Calculated properties

TiGeO4 (I-4m2) was studied in rev-vdW-DF2 (remark: doubtful), where its hole mass (harmonic mean over directions) equals 1.958 m_e.